Compound	Space group	Theory	Result
VO2F	#9	r²SCAN shifted to the HSE06 gap	refractive index n along [010] at λ = 589 nm 2.18; refractive index for 589 nm light polarised at an angle of 4° to the a-axis 2.18; RI at 589 nm (close to the ab-plane normal) 2.43
V2FeRuAs2	#6	r²SCAN shifted to the HSE06 gap	refractive index n along [010] at λ = 589 nm 6.79; refractive index for 589 nm light polarised at an angle of 32° to the a-axis 6.83; RI at 589 nm (22° from the c axis) 7.02
CaCrO3	#2	r²SCAN+U shifted to the HSE06 gap	RI at 589 nm (55° from the c axis) 2.10; refractive index at 589 nm for light polarized at 12° to b 2.41; refractive index for 589 nm light polarised at an angle of 33° to the a-axis 2.65
LaUO4	#166	r²SCAN+U shifted to the HSE06 gap	RI at 589 nm (polarization ⊥ c) 2.24; refractive index for 589 nm light polarised parallel to the c-axis 2.27
KHICl	#6	r²SCAN+rVV10 shifted to the HSE06 gap	refractive index for 589 nm light polarised at an angle of 34° to the a-axis 1.59; refractive index n along [010] at λ = 589 nm 1.60; RI at 589 nm (44° from the c axis) 1.80
Tl3Tb2ErSe6	#12	r²SCAN+rVV10 shifted to the HSE06 gap	refractive index at 589 nm for light polarized along a 2.95; refractive index n along [010] at λ = 589 nm 2.95; refractive index along c* at a wavelength of 589 nm 3.07
Cs2Rb3UO6	#12	r²SCAN shifted to the HSE06 gap	refractive index n along [010] at λ = 589 nm 1.79; refractive index at 589 nm for light polarized along a 1.80; refractive index along c* at a wavelength of 589 nm 2.26
CsKHgBr4	#11	r²SCAN+rVV10 shifted to the HSE06 gap	refractive index at 589 nm for light polarized almost perpendicular to the bc plane 1.85; refractive index n along [010] at λ = 589 nm 1.86; RI at 589 nm (8° from the c axis) 1.87
K2PtCl4F2	#139	r²SCAN shifted to the HSE06 gap	RI at 589 nm (polarization ⊥ c) 1.90; refractive index for 589 nm light polarised parallel to the c-axis 1.68
Li2ZnSiSe4	#82	r²SCAN shifted to the HSE06 gap	RI at 589 nm (polarization ⊥ c) 2.36; refractive index for 589 nm light polarised parallel to the c-axis 2.39
Cu3O2(PO4)	#36	r²SCAN shifted to the HSE06 gap	refractive index at 589 nm for light polarized along a 2.69; refractive index n along [010] at λ = 589 nm 2.15; refractive index for 589 nm light polarised parallel to the c-axis 2.67
Zn7P10	#43	r²SCAN shifted to the HSE06 gap	refractive index at 589 nm for light polarized along a 3.79; refractive index n along [010] at λ = 589 nm 3.98; refractive index for 589 nm light polarised parallel to the c-axis 3.85